DFT results

formula & space group & measured & functional & result \\
\hline
SnEuS₂ & Pmc2₁ & - & r²SCAN+rVV10 & theoretical density 5.53 g/cm^3; decomposition energy (negative if stable) 41 meV per atom; cohesive energy 4.47 eV atom⁻¹; N(EF) 0.07 per eV per atom \\
MoNaSe₂ & P-1 & - & HSEsol & calculated energy gap 1.18 eV \\
Bi₂Ge₅S₈ & Cm & - & HSE06 hybrid DFT & calculated energy gap 1.40 eV \\
Ir₅FeSc₂B₂ & P4/mbm & - & GGA-PBE & max. atomic moment 3.12 Bohr magnetons; Js 0.37 T; absolute DOS spin polarization at EF 19 %; E(lowest non-FM order) − E(FM) 4 meV per magnetic atom \\
GaRa₄Te₅ & C2/m & - & r2SCAN meta-GGA & E_form -1.65 eV atom⁻¹ \\
LaNiReO6 & P21/m & - & GGA-PBEsol & max. atomic moment 1.45 Bohr magnetons; Js 0.00 T; E(lowest non-FM order) − E(FM) -17 meV per magnetic atom \\
olivine manganese orthogermanate & - & - & r2SCAN meta-GGA & max. atomic moment 4.21 Bohr magnetons; Js 0.00 T; E(lowest non-FM order) − E(FM) -37 meV per magnetic atom \\
VRuNa₂O₆ & P1 & - & r2SCAN meta-GGA & max. atomic moment 1.20 Bohr magnetons; Js 0.00 T; E(lowest non-FM order) − E(FM) -96 meV per magnetic atom \\
Cu₆BaAs₂ & P4/mmm & - & r2SCAN meta-GGA & E_form -0.33 eV atom⁻¹ \\
LaFeNi4 & P63/mmc & LaFeNi4 (CaCu5 type, P6/mmm): formation enthalpy -129.7 kJ/mol, or -0.224 eV/atom (298 K, calorimetry) & r2SCAN meta-GGA & E_form -0.16 eV atom⁻¹ \\
Li₄PbO₄ (lithium orthoplumbate) & Cmcm & - & an optimally tuned hybrid (PBE-based) & tuned short-range exact-exchange admixture 24.7 %; second central moment of the Wannier function used in the tuning procedure 1.05 Å² \\
MnCN2 & R-3m & - & r2SCAN meta-GGA & theoretical density 3.46 g/cm^3; decomposition energy (negative if stable) 6 meV per atom; cohesive energy 5.41 eV atom⁻¹ \\